First-principles data

Q: What does r2SCAN+rVV10 give for the reaction Si-Si + NH3 → Si-NH2 + H-Si of one molecule with one Si-Si bond in silicon-rich amorphous SiN:H network in which H makes up 13% of the atoms (Si52N56H16 cell) (one 2.37 Å Si–Si bond chosen for a low-energy product, attacked Si bonded to 3 N and 1 Si, leaving Si bonded to 3 N and 1 Si at 98°, 98° and 117° to the bond) (remark: this method missed its lab check on reaction energies; the glass is a bond-switching model)?
A: The reaction energy ΔE referenced to the isolated molecule and the bare glass, negative if favorable is -2.47 eV.

Task: estimate the RPBE//rev-vdW-DF2 result for SiH2N(C(CH3)(NCH3))(CH3)(ads) → SiHN(C(CH3)(NCH3))(CH3)(ads) + H(ads) on NiSi(010) with Ni/Si termination (axes b < a < c) (remark: not checked against measurements).
Answer: ΔE of reaction with adsorbates at infinite separation -0.28 eV

Q: What does rev-vdW-DF2//r2SCAN+rVV10 give for the reaction H* + H* → H2(g) (recombinative desorption) at two top atoms that face each other across a trough (Ga-H and P-H) on otherwise clean GaP(110) (1.25 nm² cell) (remark: not checked against measurements)?
A: The ΔE_rxn (to separated products) is 0.04 eV.

Task: estimate the rev-vdW-DF2 result for the surface reaction SiI2OCH(CH3)2_ads → CH3CH(CH3)O_ads + SiI2_ads at the Si/Ti-terminated (0001) surface of Ti5Si3 (remark: not checked against measurements; the program warned about an electronic state).
Answer: ΔE of reaction with adsorbates at infinite separation -1.18 eV

Q: What does r2SCAN+rVV10//rev-vdW-DF2 give for Al(CH3CH(CH2)CH3)3* → Al(CH3CH(CH2)CH3)2* + CH3CH(CH2)CH3* at the Al-terminated Ni2Al3 (10-11) surface (remark: this method puts whole depositions too far uphill)?
A: The ΔE of reaction with adsorbates at infinite separation is -0.91 eV.

Task: estimate the optB88-vdW//rev-vdW-DF2 result for *NH3 + *Br → *NH2 + *HBr on ZrAl3(110) (D0₂₃, Al-terminated) (remark: not checked against measurements).
Answer: ΔE of reaction with adsorbates at infinite separation 1.02 eV

Task: estimate the optB88-vdW//rev-vdW-DF2 result for the surface step NH3* + I* → NH2* + HI* on an Mo(110) slab carrying 6.2 preadsorbed I atoms per nm² (surface cell area 1.12 nm²) (remark: not checked against measurements).
Answer: ΔE of reaction with adsorbates at infinite separation 1.58 eV

Q: What does optB88-vdW//rev-vdW-DF2 give for O2* → 2 O* over hfac-covered Ir(111) at an hfac density of 1.9 nm⁻² (1.61 nm² cell, hfac: hexafluoroacetylacetonate) (remark: not checked against measurements)?
A: The ΔE of reaction with adsorbates at infinite separation is -2.30 eV.

Q: What does optB88-vdW//rev-vdW-DF2 give for SiH2SiH2* → 2 SiH2* on Si-terminated Mo3Si(110) with 4.4 nm⁻² of preadsorbed Cl (surface cell area 1.35 nm²) (remark: not checked against measurements)?
A: The ΔE of reaction with adsorbates at infinite separation is -0.44 eV.

Task: estimate the RPBE//r2SCAN+rVV10 result for the reaction N (adatom) + Si (top layer) → N (top layer) + Si (adatom) (an adatom's exchange into the top layer) on clean Si0.5Ge0.5(001)-(2×1) strained to Si (−2.0%) (2.36 nm² surface cell) (remark: not checked against measurements; a bare dimer is flat rather than buckled in some state; one random arrangement of the alloy).
Answer: energy of the products relative to the reactants 0.33 eV

Task: estimate the optB88-vdW//rev-vdW-DF2 result for the loss of one H atom from adsorbed CH3CH2I to the Ru(0001) surface, leaving CH3CHI* and H*, at a chlorine precoverage of 5.9 atoms per nm² (surface cell area 1.02 nm²) (remark: not checked against measurements).
Answer: ΔE of reaction with adsorbates at infinite separation 0.40 eV

Q: What does RPBE//rev-vdW-DF2 give for the decomposition of CH3Br* into CH3* and Br* over Si/Ti-terminated TiSi2(131) in the C54 phase (lattice constants ordered a < b < c) (remark: not checked against measurements)?
A: The ΔE of reaction with adsorbates at infinite separation is -1.59 eV.

Task: estimate the rev-vdW-DF2 result for the Si2H6* → SiH3SiH2* + H* step on Ni-terminated δ-Ni2Si(100), indexed with b < a < c, at an Cl precoverage of 5.7 nm⁻² (surface cell area 1.05 nm²) (remark: not checked against measurements; the layer rearranges into a higher form than its reference, and a lower one may exist; it may split as it lands; an adsorbate has partly split).
Answer: ΔE of reaction with adsorbates at infinite separation -0.53 eV

Task: estimate the ωB97M-V//r2SCAN+rVV10 result for the reaction H(g) + Cl* → HCl(g) (abstraction by a radical) at a surface C atom on (110) surface of diamond covered with hydrogen except at the reaction site (next to an H-covered C atom, in-plane cell area 1.07 nm²) (remark: not checked against measurements).
Answer: reaction energy from separated reactants to separated products -1.31 eV, reaction energy excluding product desorption (separated reactants to adsorbed products) -1.53 eV and ΔE_des of the gaseous product 0.22 eV

Q: What does RPBE//r2SCAN+rVV10 give for the reaction TiCl4 → TiCl3* + Cl* (dissociative adsorption) on clean Ti(0001) (1.19 nm² surface cell) (remark: not checked against measurements; its electronic state is in doubt; other bonds change too; r2SCAN+rVV10's magnetism here may be an artefact)?
A: The reaction energy from separated reactants to product is -3.68 eV.

Task: estimate the RPBE//rev-vdW-DF2 result for F loss from SiFCH3* to give SiCH3* and F* on the Si-terminated (210) facet of HfSi (axis convention b < c < a) (remark: not checked against measurements).
Answer: ΔE of reaction with adsorbates at infinite separation 0.05 eV